1. one Fe adatom at the triangular-microfaceted B step of the Cu(111) surface: transition-state theory on r²SCAN+rVV10 (remark: this method missed its lab check on barriers; only a scale, as the barrier is under 3 kT) rate per path of hopping on the terrace (25 °C) 2.9e+11 s⁻¹, rate per path of hopping on the terrace (100 °C) 4.3e+11 s⁻¹, rate per path of hopping on the terrace (250 °C) 6.7e+11 s⁻¹, rate per path of hopping on the terrace (400 °C) 8.7e+11 s⁻¹